Calculated properties

We ran ωB97X-V on an intermediate formed when MoOCl4 undergoes gas-phase ligand exchange with AlH(CH3)2 to yield MoH(O)Cl3 and Al(CH3)2Cl (singlet state, old and new bonds both present) and found that its r_Mo–Cl (bond cleaved in the reaction) is 2.64 Å, its bond order (Mayer) of the Mo–Cl bond broken on going from reactants to products is 0.54, its r_Al–H (bond cleaved in the reaction) is 1.90 Å, its bond order (Mayer) of the Al–H bond broken on going from reactants to products is 0.18, its molybdenum–hydrogen distance for the bond that the reaction forms is 1.70 Å and its Mayer bond order of the Mo–H bond formed in the reaction is 0.72.
We ran HSE06 ΔSCF on r²SCAN+rVV10 geometries on a surface O atom (bonded to 2 H and Zr; donating an H bond to O; 0.9 Å above the adsorbate-free surface's top heavy atom) beside reacted CF3COOH (split into C2F3O2 (on Zr) and H (on O)) on hydroxylated m-ZrO2(-111) slab with 4.5 bridge-bonded OH per nm² of surface (surface concentration Γ = 0.75 nm⁻²) (remark: its lab check passed, but had no case like this; other products may be lower) and found that its binding energy Eb of the oxygen 1s level with respect to the vacuum level of the surface without adsorbates (calibrated to one measured line) is 538.40 eV and its O 1s binding energy shift relative to the substrate peak is 3.77 eV.
When the elementary step SiF2CH3* → SiFCH3* + F* on the Si-terminated (011) surface of MnP-type RhSi (axes b < a < c) is calculated with RPBE//rev-vdW-DF2 (remark: not checked against measurements), the ΔE of reaction with adsorbates at infinite separation is -0.51 eV.
We ran BEEF-vdW on rev-vdW-DF2 geometries on an ordered monolayer of the phosphonic acid C10H6F17O3P (R-PO(OH)2 → RPO3H* + ½ H2, R = 1H,1H,2H,2H-perfluorodecyl) on bare Ag(111) surface (molecular coverage 2.78 nm⁻², 1 per periodic cell) (remark: not checked against measurements) and found that its monolayer formation energy per molecule from the uncoated substrate and the vapor (negative values favorable) is -1.60 eV and its surface work function prior to functionalisation is 4.65 eV.
When an antimony-for-gallium substitution in ZnGaInO4 (P2/m) (Ga and Zn ordered in rows, charge +1, spin 1/2, about Cs symmetry, nucleus: Sb with 5 O at 1.94 to 2.15 Å, part of the defect and with the most spin) is calculated with PBEsol on HSE06 geometries (remark: this charge is never the stable one; the isotropic part lacks core polarization; in a test radical the isotropic part was over 25% off the all-electron value), the A_iso(¹²¹Sb) is 8619 MHz and the anisotropic ¹²¹Sb hyperfine constant b (A∥ = a + 2b) is 50.5 MHz.
We ran ωB97M-V/SMD//B3LYP-D4 on the aqueous reaction H2O + [GeF6]²⁻ → HF + [GeF5(OH)]²⁻ (undissociated molecules at 1 mol/L in pure water, no explicit solvent) (remark: checked against only a few measurements; the continuum hydrates HF too weakly; continuum solvation is poor at so high a charge) and found that its ΔG at 25 °C is 54.4 kJ mol⁻¹ and its Eel(products) − Eel(reactants) is 63.3 kJ mol⁻¹.
When the reactant complex of the gas-phase ligand exchange Ni(CH2CHCH2)Cp + AlCl3 → NiCpCl + Al(CH2CHCH2)Cl2 (singlet spin state) is calculated with r²SCAN-D4//ωB97X-D3(BJ) (remark: not checked against measurements; spin-contaminated), the H(298 K) − ΣH(free reactants, 298 K) is -66.8 kJ mol⁻¹.
When Ge dangling bond with two Ge and one O back bonds near the Ge(001)/SiO2 interface (0.6 Å into the Ge from interface 1, total charge 0, reaction: Ge• + H2O → Ge-OH + H) is calculated with RPBE (remark: one path at one site in one model; the bonds that change differ from those named; the released atom ends up bonded, not free; not checked against measurements), the EFS relative to neutral DB + H2O(g) is 1.38 eV.